Simulation summary

crystal; method; remark; substitution energy of Hf for Ir relative to bulk Hf and bulk Ir [eV]; segregation energy relative to the equivalent site 4.4 Å below the surface (negative if this site is favored) [eV]
substitutional Hf impurity at a lattice site 2.2 Å beneath the (111) surface of Ir; BEEF-vdW on rescaled rev-vdW-DF2 geometries; the same calculation in rev-vdW-DF2 missed its lab check on pure metals; -3.11; -0.67